DFT results

Compound; Space group; Case; Method; Remark; Result
Re2SSe3; P-1, no. 2; two-dimensional crystal, 1 layer; LDA; -; calculated VBM–CBM gap 1.35 eV
Cd2HgSSe2; I-4m2, no. 119; (100)-oriented surface, 4.3 Å film; HSE06; -; EA 3.62 eV
Hf4Nb2C3N3; P2/m, no. 10; neutral missing hafnium atom (VHf) (site 1 of 2), 24-atom cell, from the pure elements; PBEsol; -; formation enthalpy 5.39 eV
TaNi2S3 (tantalum nickel sulfide); P21/m, no. 11; two-dimensional crystal, 2 layers; rev-vdW-DF2; -; calculated VBM–CBM gap 0.00 eV
intermetallic Hf2CrIn; P4/mmm, no. 123; (110)-oriented surface, 6.9 Å film; HSE06; -; calculated VBM–CBM gap 0.00 eV
4Hb-TaS2; P63/mmc, no. 194; selenium on the sulfur site (SeS) (site 1 of 2), 1 in 24; r2SCAN+D3(BJ); -; electronic DOS in a window of about ±0.4 eV centered on the Fermi energy 0.505 states/eV per atom
intermetallic CoCu3Al5; I-4m2, no. 119; (100)-oriented surface, 6.0 Å film; HSE06; -; calculated VBM–CBM gap 0.00 eV
Ba6S5Te; C2/m, no. 12; bismuth on the tellurium site (BiTe), 1 in 4; SOGGA11-X; doubtful: differences from other cells or methods may come from unequal k-meshes, smearings or other settings; largest on-site spin moment 0.380 μ_B